DFT results

Q: What does DFT-r2SCAN give for an O atom (bonded to 1 In, 2 Ga and 1 Zn; to 1 In and 2 Ga without the defect; 2.71 Å from the defect) at an O vacancy holding one H (charge -1; as H on metal; the missing O was bonded to 2 In and 2 Zn; nearest metals Zn at 1.6 Å, Zn at 2.2 Å, In at 2.3 Å, In at 2.6 Å and Zn at 3.1 Å) in InGaZnO₄ in the amorphous phase (remark: such values missed their lab check; a learned potential made the glass; it may ionize in a larger cell; metals trap two of the electrons, and in HSE06 such forms are almost never as stable as charge +1; includes a lasting rearrangement of the glass)?
A: The ¹⁷O C_Q is 3.65 MHz and the asymmetry parameter η of the electric field gradient tensor is 0.36.